Compound & Symmetry & Theory & Remark & Mixing energy relative to Cu$_3$AsS$_4$ and Ag$_3$AsS$_4$ in the I$\bar{4}$2m structure [meV atom⁻¹] \\
\hline
CuAg$_2$AsS$_4$ & C2 & rMS-RPBEl & doubtful: it includes the strain energy of another functional's geometry & -0.440 \\